We ran LDA on the point defect Ge_{C} in NbCrAlC [P6₃mc] (1 out of 8) and found that its substitution energy is 3.1 eV. When a nanosheet of MgGeSi₂O₆ [R3] (2 layers thick) is calculated with HSE06@PBE (remark: doubtful), the electron affinity is 0.8 eV. When the neutral point defect Vac_{Cd} in α-cadmium sulphate (periodic cell with 24 atoms) is calculated with r²SCAN+D3(BJ), the calculated widest gap near the Fermi level is 4.148 eV and the calculated gap between filled and empty levels is 0.000 eV. We ran rev-vdW-DF2 on FeBiSbTe₄ [R3m] and found that its density of states within about 0.2 eV of the Fermi level is 0.769 states/eV per atom, its spin polarisation near the Fermi level is -54.38 % and its largest spin moment on one atom is 3.041 μB. We ran HSE06 on a (100)-oriented orthorhombic perovskite calcium ruthenium trioxide surface (film thickness 11.1 Å) and found that its largest spin moment on one atom is 1.091 μB. We ran WC on the (100) surface of BiF3 [Pnma] (9.8 Å film) and found that its ionization energy is 7.3 eV. When ordered Zr₀.₅Ti₀.₅Si₂ [F222] is calculated with PBEsol, the density of states within about 0.2 eV of the Fermi level is 0.359 states/eV per atom. We ran PBEsol on a neutral H interstitial in HInO2 [Pmn21] (32-atom cell, from the pure elements) and found that its defect formation energy is 1.0 eV. We ran LDA on a (001)-oriented PdNiSi₂ surface [P2₁/m] (film thickness 11.7 Å) (remark: doubtful: it includes the strain energy of another functional's geometry) and found that its surface energy is 2.0 J/m2. We ran PBE+D3(BJ) on a nanosheet of NbWSe₄ [C2/m] (1-layer) and found that its mean distance to the nearest neighbour is 2.552 Å, its height between the outermost atoms is 3.437 Å, its lattice constant a is 3.366 Å and its lattice constant b is 5.827 Å. We ran PBE0@PBE on a nanosheet of ordered ZrSe₁.₅S₀.₅ [Cm] (1-layer) and found that its electron affinity is 4.5 eV. We ran PBEsol on the point defect C_{N} (site 1 of 4) in Sc₅InN₆ [Cmmm] (1 out of 12) (remark: doubtful) and found that its net spin moment of the cell is 0.197 μB and its largest spin moment on one atom is 0.085 μB. When the point defect Al_{Si} in MnP-type nickel monosilicide [Pnma] (1 out of 16) is calculated with PBEsol, the density of states within about 0.4 eV of the Fermi level is 0.257 states/eV per atom. We ran RPBE on the (100) facet of hafnia (HfO₂) [Pca2₁] (film thickness 10.4 Å) and found that its ionization energy is 7.0 eV. We ran PBE+D3(BJ) on InAlO₃ [C2/m] and found that its calculated smallest direct gap is 2.424 eV. We ran MACE-MPA-0 (machine-learned potential) on BaCr₂As₂ [I4/mmm] (remark: not the ground state; doubtful: it relaxed to a cell whose proportions differ from the given one's by over 8%) and found that its volume is 21 Å³/atom.